a learned potential gives melt-quenched amorphous Si0.82Al0.11Ti0.07Ox a mass density of 2.249 g/cm3, an atom density of 65.957 atoms/nm³ and a mean cation co-ordination number of 4.021. r2SCAN+rVV10 predicts that Si0.59P0.27Al0.14O2.065 glass (remark: a learned potential made the glass; this method failed its lab check; its conductivities tend to be low) has a κAF(100 K) of 0.433 W/(m K), a κAF(150 K) of 0.595 W/(m K), a κAF(200 K) of 0.709 W/(m K), a κAF(250 K) of 0.791 W/(m K), a κAF(400 K) of 0.942 W/(m K) and a κAF(500 K) of 0.998 W/(m K). r2SCAN+rVV10 predicts that Ge50Se42Si8 glass (remark: a learned potential made the glass; this method failed its lab check; its conductivities tend to be low) has a thermal conductivity at 300 K from Allen-Feldman theory of 0.224 W/(m K) and a thermal diffusivity D at T = 300 K of 0.148 mm²/s. r2SCAN with HSE06's shift predicts that Hf0.48La0.37Al0.15O1.74 glass (remark: a learned potential made the glass) has a calculated Tauc bandgap Eg of 5.565 eV and a refractive index at a wavelength of 633 nm of 2.010.